Formula & Symmetry & Method & Remark & Calculated bandgap energy [eV] & experiment \\
\hline
barium bismuth oxide BaBi$_{2}$O$_{6}$ & P-31m, trigonal & DD-r²SCANH with spin-orbit coupling & - & 3.80 & optical gap 2.6 eV (diffuse reflectance) \\
intermetallic Ho$_{4}$Ir$_{3}$ & R-3m, rhombohedral & r²SCAN+D4 & 4f levels left out & 0.00 & - \\
silver magnesium tin sulfide Ag$_{2}$MgSnS$_{4}$ & P-42m, tetragonal & r²SCAN+rVV10 & - & 0.91 & - \\
titanium tin oxide Ti$_{3}$Sn$_{7}$O$_{20}$ & Cmmm, orthorhombic & DFT-HSE06 & - & 3.23 & - \\